Compound  Symmetry  Case  Theory  Remark  Result
orthorhombic BaYb2NiO5 (barium ytterbium nickel oxide)  #71  +1.5% uniaxial deformation along [001]  PBEsol  4f moments left out  electronic density of states near the Fermi level (within about 0.2 eV) 0.322 states/eV per atom; spin polarisation near the Fermi level -69.11 %; maximum atom-resolved spin moment 0.879 Bohr magnetons
tetragonal Y-Au-Zn compound Y4AuZn  #123  -  WC  -  electronic density of states near the Fermi level (within about 0.2 eV) 1.525 states/eV per atom